First-principles data

Compound & Symmetry & Case & Theory & Remark & Result \\
\hline
HfPdAgAl & F4̄3m, #216 & - & rMS-RPBEl & - & average DOS within approximately ±0.2 eV of the Fermi level 0.390 states/eV per atom; Fermi-surface average of vF 5.381 10⁵ m/s \\
MoGaB₄ & Immm, #71 & - & LDA (VWN) & - & average DOS within approximately ±0.2 eV of the Fermi level 0.385 states/eV per atom \\
Ta₂CSe₂ & R3̄m, #166 & - & r²SCAN+D3(BJ) & - & average DOS within approximately ±0.2 eV of the Fermi level 0.181 states/eV per atom \\
CoNiZnSi & F-43m & - & MVS & - & average DOS within approximately ±0.2 eV of the Fermi level 0.430 states/eV per atom; Fermi-surface average of vF 4.953 10⁵ m/s; spin polarisation near the Fermi level -22.20 %; largest local magnetic moment (spin contribution) 0.964 Bohr magnetons \\
Na₂Rh & Fm3̄m, #225 & at 4 gigapascals & DFT-HSE06 & doubtful: a missing or small moment may come from starting with too little spin, or none & average DOS within approximately ±0.2 eV of the Fermi level 0.304 states/eV per atom; largest local magnetic moment (spin contribution) 0.002 Bohr magnetons \\
SnGeSi & P3̄m1, #164 & (0001) plane strained biaxially by +4.5%, remaining dimensions unchanged & DFT-r2SCAN & - & average DOS within approximately ±0.2 eV of the Fermi level 0.048 states/eV per atom; strain energy Es 45.64 meV/atom; mean in-plane normal stress in the tension-positive convention 5.823 GPa \\
Fe₃Cu & P6₃/mmc, #194 & - & DFT (LDA) & - & average DOS within approximately ±0.2 eV of the Fermi level 1.592 states/eV per atom; spin polarisation near the Fermi level -14.28 %; largest local magnetic moment (spin contribution) 2.123 Bohr magnetons \\
Hf₃TiPd₂ & P4mm, #99 & (001) biaxial strain, ε = -2.4% & DFT-PBEsol & - & average DOS within approximately ±0.2 eV of the Fermi level 0.724 states/eV per atom; mean in-plane normal stress in the tension-positive convention -2.470 GPa \\
HfRePtSe6 & P3m1 & - & DFT-PBEsol & - & average DOS within approximately ±0.2 eV of the Fermi level 0.373 states/eV per atom; spin polarisation near the Fermi level 59.71 %; largest local magnetic moment (spin contribution) 0.979 Bohr magnetons \\
TiZn₂Si & P4/mmm, #123 & (001) biaxial strain, ε = -1% & rSCAN & - & average DOS within approximately ±0.2 eV of the Fermi level 0.285 states/eV per atom; Fermi-surface average of vF 6.505 10⁵ m/s; strain energy Es 2.773 meV/atom; mean in-plane normal stress in the tension-positive convention -2.958 GPa \\
ScPt & Pm3̄m, #221 & with the lattice vectors of ScNi & DFT (LDA) & - & average DOS within approximately ±0.2 eV of the Fermi level 0.595 states/eV per atom; Fermi-surface average of vF 7.440 10⁵ m/s \\
Ti₄AuSnC₂ & P6̄m2, #187 & with the lattice vectors of V₄AuSnC₂ & DFT-r2SCAN & - & average DOS within approximately ±0.2 eV of the Fermi level 0.585 states/eV per atom \\
V₃Pd₂ & I4/mmm, #139 & - & PBEsol+SOC & - & average DOS within approximately ±0.2 eV of the Fermi level 0.938 states/eV per atom \\
Au₃In & I4/mmm, #139 & - & WC & - & average DOS within approximately ±0.2 eV of the Fermi level 0.314 states/eV per atom; Fermi-surface average of vF 11.14 10⁵ m/s \\
LaAl₂Si₂ & P3̄m1, #164 & (0001) biaxial strain, ε = +3% & HISS & - & average DOS within approximately ±0.2 eV of the Fermi level 0.298 states/eV per atom; strain energy Es 16.25 meV/atom; mean in-plane normal stress in the tension-positive convention 3.782 GPa \\
RuSn₂ & I4/mcm, #140 & (100) biaxial strain, ε = +1.6% & DFT-HSE06 & - & average DOS within approximately ±0.2 eV of the Fermi level 0.460 states/eV per atom; strain energy Es 7.911 meV/atom; mean in-plane normal stress in the tension-positive convention 4.032 GPa \\
LaCoP & I4₁md, #109 & - & r²SCAN+SOC & - & average DOS within approximately ±0.2 eV of the Fermi level 0.989 states/eV per atom \\
Hf₂PdN & P6₃/mmc, #194 & - & DFT-r2SCAN & - & average DOS within approximately ±0.2 eV of the Fermi level 0.650 states/eV per atom \\
Cd₂B & P3̄m1, #164 & with the lattice vectors of Mg₂B & DFT (LDA) & - & average DOS within approximately ±0.2 eV of the Fermi level 0.314 states/eV per atom \\
MgY3O & Pm-3m & - & DFT (LDA) & doubtful & average DOS within approximately ±0.2 eV of the Fermi level 0.665 states/eV per atom \\
BaPt₂Zn₂ & I4/mmm, #139 & - & DFT-r2SCAN & - & average DOS within approximately ±0.2 eV of the Fermi level 0.347 states/eV per atom; intraband plasma frequency ωp (isotropic average) 4.322 eV; bare in-plane plasma frequency ωp,ab 4.489 eV; Drude plasma frequency for light polarized along c 3.969 eV; direction-averaged resistivity scaling figure of merit (ρ0λ) 18.68 10⁻¹⁶ Ω m²; bulk resistivity × MFP, basal plane 17.64 10⁻¹⁶ Ω m² \\
In2Ga2N3Sb & Amm2 & - & DFT-PBEsol & doubtful & average DOS within approximately ±0.2 eV of the Fermi level 0.158 states/eV per atom \\
Fe6SiGe2 & P-62m & - & OFR2 & - & average DOS within approximately ±0.2 eV of the Fermi level 0.501 states/eV per atom; spin polarisation near the Fermi level -52.24 %; largest local magnetic moment (spin contribution) 2.365 Bohr magnetons \\
PtAl₄Ga & P4/mmm, #123 & - & DFT-PBEsol & - & average DOS within approximately ±0.2 eV of the Fermi level 0.261 states/eV per atom; G_VRH 44.61 GPa; Young's modulus (Voigt–Reuss–Hill average) 116.8 GPa; C11 147.3 GPa; C12 81.76 GPa; C13 80.34 GPa \\
LaCuP2 & I-4m2 & - & DFT-r2SCAN & - & average DOS within approximately ±0.2 eV of the Fermi level 0.196 states/eV per atom; Fermi-surface average of vF 4.823 10⁵ m/s \\
Nb₄AsP₃ & C2, #5 & (001) plane strained biaxially by +1.5%, remaining dimensions unchanged & r²SCAN+SOC & - & average DOS within approximately ±0.2 eV of the Fermi level 0.119 states/eV per atom \\
AgRh₂Si & P4/mmm, #123 & - & optPBE-vdW & - & average DOS within approximately ±0.2 eV of the Fermi level 0.494 states/eV per atom; Fermi-surface average of vF 4.963 10⁵ m/s \\
In2NAs & R3m & on the lattice of In2NP & v2-sregTM & - & average DOS within approximately ±0.2 eV of the Fermi level 0.158 states/eV per atom; Fermi-surface average of vF 3.636 10⁵ m/s \\
InTi2AlSb4 & R3m & - & r²SCAN+rVV10 & - & average DOS within approximately ±0.2 eV of the Fermi level 0.344 states/eV per atom; spin polarisation near the Fermi level 42.58 %; largest local magnetic moment (spin contribution) 1.210 Bohr magnetons \\
AgBrCl & P21/m & +1% uniaxial strain along [010] & r²SCAN+D4 & - & average DOS within approximately ±0.2 eV of the Fermi level 0.727 states/eV per atom \\
Li₅Pd & P6̄2m, #189 & with the lattice vectors of Mg₅Pd & optB88-vdW & - & average DOS within approximately ±0.2 eV of the Fermi level 0.359 states/eV per atom \\
α-Zr & P6₃/mmc, #194 & - & DFT-PBEsol & - & average DOS within approximately ±0.2 eV of the Fermi level 1.113 states/eV per atom; Fermi-surface average of vF 2.874 10⁵ m/s; intraband plasma frequency ωp (isotropic average) 4.149 eV; bare in-plane plasma frequency ωp,ab 3.968 eV; Drude plasma frequency for light polarized along c 4.490 eV; direction-averaged resistivity scaling figure of merit (ρ0λ) 12.54 10⁻¹⁶ Ω m² \\